First-principles data

## 4H-SiC in P6₃mc, palladium at the silicon position, 4H polytype, charge -1, spin 3/2, on the hexagonal site of Si, about C3v symmetry, nucleus: Si with 4 C at 1.83 to 1.90 Å, 3.09 Å from the atom with the most spin, mean of 6 alike
PBEsol on HSE06 geometries results
local spin population from Voronoi analysis: 0.029 electrons

## Si-I, defect pair of gold at a substitutional site and gallium at a substitutional site, charge -1, spin 1/2, about Cs symmetry, nucleus: Si with 3 Si at 2.32 to 2.37 Å and 1 Au at 2.39 Å, with the most spin, mean of 2 alike
r²SCAN on HSE06 geometries results
local spin population from Voronoi analysis: 0.184 electrons

## cubic InP in F-43m, iron at the indium position, charge -1, spin 2, about D2d symmetry, nucleus: In with 4 P at 2.56 Å, 8.34 Å from the atom with the most spin, mean of 8 alike
PBEsol on HSE06 geometries results
remark: a mean over unlike nuclei or directions; another electronic state than HSE06's
local spin population from Voronoi analysis: 0.002 electrons

## baddeleyite (ZrO₂), defect pair of calcium at the zirconium position and silicon at the zirconium position, charge -1, spin 1/2, about C1 symmetry, nucleus: Si with 4 O at 1.62 to 1.69 Å, part of the defect, 3.0 Å from the atom with the most spin
PBEsol on HSE06 geometries results
remark: this charge is never the stable one
local spin population from Voronoi analysis: -0.002 electrons